Computed values

1. Sr2Pt4InBi3 (space group P-4m2): r2SCAN+rVV10 average Bader volume of Sr 20.0 Å3, average Bader volume of Pt 27.3 Å3, average Bader volume of In 21.2 Å3, average Bader volume of Bi 25.2 Å3
2. LiSr3Cd (space group Cmcm): r2SCAN meta-GGA ρλ along the worst axis 26.2 ×10⁻¹⁶ Ω m²
3. Ni2FeSi (space group P4/mmm, No. 123): r2SCAN meta-GGA cell volume per atom 10.8 Å³/atom
4. monoclinic K2TeBr6: r2SCAN+rVV10 Bader partial charge averaged over K sites 0.86 e, Bader partial charge averaged over Te sites 1.42 e, Bader partial charge averaged over Br sites -0.52 e
5. Dy4NiGa12 (space group Im-3m, No. 229): r2SCAN meta-GGA Dy 5d electron count per atom (filled states) 2.4, normalized first moment of the occupied Dy 5d projected density of states about E_F -2.89 eV, Ni 3d electron count per atom (filled states) 8.9, normalized first moment of the occupied Ni 3d projected density of states about E_F -2.35 eV, Ga 4s electron count per atom (filled states) 1.1, normalized first moment of the occupied Ga 4s projected density of states about E_F -6.45 eV
6. clinopyroxene MgGeO3 (space group C2/c, No. 15): r2SCAN meta-GGA stiffness coefficient c46 23.4 GPa
7. Ca3SbO6 (space group C2/m, No. 12): r2SCAN meta-GGA Ca 3d projected DOS at the Fermi level (states/eV per Ca atom) 0.016, Sb 5s projected DOS at the Fermi level (states/eV per Sb atom) 0.00, Sb 5p projected DOS at the Fermi level (states/eV per Sb atom) 0.002, O 2p projected DOS at the Fermi level (states/eV per O atom) 0.26
8. CaCu3Ga2Sb2O12 (space group Pn-3): r2SCAN meta-GGA effective mass of electrons 9.80 m₀